Computed values

the SiH3CH3* → SiH2CH3* + H* reaction on CH3-precovered (8.2 CH3/nm²) RuSi(110) of CsCl type with Ru/Si termination (slab area 0.97 × 10⁻¹⁴ cm² per cell) was studied in rev-vdW-DF2 (remark: the surface itself rearranges; the layer rearranges into a higher form than its reference, and a lower one may exist), where its length of the breaking Si-H bond in the transition state equals 2.29 Å, its imaginary frequency of the transition state (magnitude, rigid slab) equals 437 cm⁻¹, its q_Bader(ads) at the TS equals 0.01 e and its ZPE correction to E_a,fwd equals -0.06 eV.